{"compound": "PtFr2H2 (100)", "space_group": "I4/mmm", "system": "4.4 Å thick", "method": "HISS", "calculated lowest direct bandgap [eV]": 2.453}
{"compound": "ZrNH (110)", "space_group": "F-43m", "system": "5.3 Å thick", "method": "HISS", "calculated lowest direct bandgap [eV]": 2.444}